{"compound": "Pd3NiBa2P8", "space_group": "P-4m2", "method": "DFT-HSE06", "volume [Å³/atom]": 19.2}
{"compound": "InIr2Ti", "space_group": "I4/mmm", "system": "Hf replacing Ti (Hf_Ti), x_Hf = 12.5%", "method": "DFT-PBEsol", "density of states within about 0.4 eV of the Fermi level [states/eV per atom]": 0.311}
{"compound": "Cu4Zn8Sn", "space_group": "C2/m", "system": "neutral Zn vacancy (14-fold site), 26-atom cell, from the pure elements", "method": "DFT-HSE06", "remark": "doubtful: it includes the strain energy of another functional's geometry", "formation energy [eV]": 0.47}
{"compound": "AuPtCa2", "space_group": "P4/mmm", "system": "(1 1 0) facet, 7.4 Å thick layer", "method": "DFT-r2SCAN", "remark": "doubtful", "density of states within about 0.2 eV of the Fermi level [states/eV per atom]": 0.315}
{"compound": "ordered In0.6Al0.2Ga0.2P0.4As0.6", "space_group": "Pm", "method": "SCAN", "remark": "doubtful: it includes the strain energy of another functional's geometry", "energy of mixing from In3Ga2P2As3 and In3Al2P2As3 in the R3m structure [meV/atom]": 0.649}
{"compound": "AlCr4W", "space_group": "F-43m", "system": "Sb replacing Cr (Sb_Cr), 1/16 substitution", "method": "MACE-MPA-0 (machine-learned potential)", "substitution energy [eV]": 1.70}
{"compound": "AgCrO3F", "space_group": "C2/m", "system": "N substituting for O (1-fold site), 1 in 12", "method": "rVV10", "net spin moment of the cell [μB]": 1, "largest spin moment on one atom [μB]": 0.282}
{"compound": "scheelite-type strontium molybdate", "system": "Rb replacing Sr (Rb_Sr), 1/4 substitution", "method": "DD-r²SCANH", "theoretical widest gap near the Fermi level [eV]": 4.640, "theoretical gap between filled and empty levels [eV]": 1.222, "net spin moment of the cell [μB]": 1, "largest spin moment on one atom [μB]": 0.240}
{"compound": "Cu2NiSi", "space_group": "I-4m2", "method": "MACE-MPA-0 (machine-learned potential)", "formation energy [eV/atom]": -0.20}
{"compound": "CuZr4N2", "space_group": "P21/m", "method": "N12", "density of states within about 0.4 eV of the Fermi level [states/eV per atom]": 0.529}
{"compound": "Pd7ScSr2P3", "space_group": "I-4m2", "system": "Y replacing Sr (Y_Sr), 1/4 substitution", "method": "DFT-HSE06", "density of states within about 0.4 eV of the Fermi level [states/eV per atom]": 0.286}
{"compound": "Zn3Au4Y", "space_group": "R-3m", "system": "Sc replacing Y (Sc_Y), 1/4 substitution", "method": "DFT-r2SCAN", "substitution energy [eV]": 0.64}
{"compound": "NbRuO4", "space_group": "P-421m", "system": "(1 0 0) facet, 7.2 Å thick layer", "method": "r²SCAN+D3(BJ)", "surface energy [J/m2]": 1.77}
{"compound": "Cd2Zn4S2Te3Se", "space_group": "Cm", "method": "vdW-DF-C09", "theoretical band gap [eV]": 0.69}
{"compound": "ordered In0.8Ga0.2As0.4Sb0.6", "space_group": "Imm2", "system": "(0 1 0) facet, 8.9 Å thick layer", "method": "DFT (LDA)", "ionization potential [eV]": 4.66}
{"compound": "SnGe5Se12", "space_group": "C2", "method": "WC", "remark": "doubtful: it includes the strain energy of another functional's geometry", "energy of mixing from GeSe2 and SnSe2 in the Fdd2 structure [meV/atom]": -3.381}
{"compound": "Rh2Mg2Si", "space_group": "P4/mbm", "method": "PET-OMat-S (machine-learned potential)", "bulk modulus [GPa]": 116}
{"compound": "silver aluminium sulfide", "space_group": "P3m1", "system": "C replacing S (C_S) (4-fold site), 1/18 substitution", "method": "DFT-r2SCAN", "substitution energy [eV]": 5.99}
{"compound": "σ-nickel(II) pyrophosphate", "method": "DFT-PBEsol", "remark": "not the ground state", "theoretical widest gap near the Fermi level [eV]": 0.970, "theoretical gap between filled and empty levels [eV]": 0.970}
{"compound": "Pb2Pt", "space_group": "I4/mcm", "method": "DFT-PBEsol", "volume [Å³/atom]": 23.2}
{"compound": "BeZnS2", "space_group": "Pna21", "system": "neutral Zn vacancy, 32-atom cell", "method": "TASK", "remark": "doubtful: the moment doesn't fit the electron count, so bands are partly filled on this k-mesh", "net spin moment of the cell [μB]": 1.853, "largest spin moment on one atom [μB]": 0.224}
{"compound": "Al4Pd3Mn", "space_group": "P4/mmm", "method": "DFT-PBEsol", "formation energy [eV/atom]": -0.72}
{"compound": "BiSb3Se2Te4", "space_group": "Pm", "method": "PET-OMAD-S+D3(BJ) (machine-learned potential)", "volume [Å³/atom]": 28.5}
{"compound": "Mo2TaTi", "space_group": "P4mm", "system": "(1 1 0) facet, 4.4 Å thick layer", "method": "DFT-r2SCAN", "mean distance to the nearest neighbour [Å]": 2.534, "distance between the film's outermost nuclei [Å]": 2.042, "shortest distance between two atoms [Å]": 2.502}